Calculated properties

GGA-PBEsol predicts that B substituting for Si in BeSiP2 (R3m) (14.3% B) has a lattice constant a of 3.558 Å, a c-axis lattice parameter of 17.54 Å, an average distance from the dopant site to its 4 nearest neighbors of 2.024 Å and a lattice volume change on a per-atom basis of -3.100 %.
r2SCAN+D3(BJ) gives the (111) facet of face-centered cubic Cu (4.2 Å thick) a WF of 4.73 eV. In the lab, it shows a work function of 4.9 eV (single crystal, (111) face, photoemission).
GGA-PBEsol predicts that YThP4 (Pmn21) (remark: doubtful: the cell and its end members may not have kept one structure) has an enthalpy of mixing ΔH_mix from the Pnma end members ThP2 and YP2 of 28.63 meV atom⁻¹.
GGA-PBE gives the (100) facet of h-TiAl2 (7.9 Å thick) a density of electronic states g(E) within roughly 0.2 eV on either side of the Fermi level of 0.777 states/eV per atom.
GGA-PBE gives the (001) facet of C49 TiSi2 (Cmcm) (3.6 Å thick) a surface formation energy of 1.68 J/m2.
GFN1-xTB (tight binding) predicts that ordered WS1.5Se0.5 (P3m1) (remark: doubtful: it relaxed to a cell whose proportions differ from the given one's by over 8%) has a theoretical largest energy gap near the Fermi level of 1.573 eV and a theoretical highest occupied to lowest unoccupied eigenvalue gap of 1.573 eV.
GFN1-xTB (tight binding) gives Ga substituting for Nb (site 1 of 2) in Nb2WMoS8 (Pmm2) (1 in 8) a density of electronic states g(E) within roughly 0.4 eV on either side of the Fermi level of 0.601 states/eV per atom.
GGA-PBEsol gives Hf2SnSiO8 (I-4m2) an average ε∞ of 4.343, a n∞ (orientational average) of 2.084 and an optical anisotropy Δn (ne − no) of 0.131.
HSE gives the (11-20) facet of ordered Cd0.5Hg0.5S0.75Se0.25 (P3m1) (10.7 Å thick) a conduction band minimum below the vacuum level of 4.10 eV.
GGA-PBEsol predicts that the (010) surface of lautite (CuAsS) (Pnma) (3.8 Å film) has a valence band maximum below the vacuum level of 5.03 eV.
r²SCAN predicts that a Sb(Si) center (site 1 of 3) in ordered Ge0.1Si0.9 (I-4) (1 of 27 replaced) has a substitutional energy of 1.11 eV.
GGA-PBEsol predicts that cubic Laves phase ZrFe2 has a density of electronic states g(E) within roughly 0.4 eV on either side of the Fermi level of 0.944 states/eV per atom, an electron spin polarization in an energy window around EF of -13.81 % and a maximum local spin moment of 1.739 μ_B. Measurements on it find an ordered moment of 1.56 μB (MgCu2 type, for Fe).
GGA-PBE gives ordered Hf0.5Zr0.5O2 (C2/m) (remark: doubtful: the cell's symmetry or starting geometry may have kept it from a lower structure) a theoretical minimum direct band gap of 3.647 eV.
RPBE gives the (10-10) facet of calcium lead fluoride Ca2PbF6 (P-3m1) (7.0 Å thick) a conduction band minimum below the vacuum level of 1.77 eV.
GGA-PBEsol predicts that LaAu (Cmcm) has an atomic volume of 26.6 Å³ per atom.
GGA-PBE gives the (010) facet of yttrium scandium indium nitride YScInN3 (Imm2) (9.5 Å thick) a surface formation energy of 0.87 J/m2.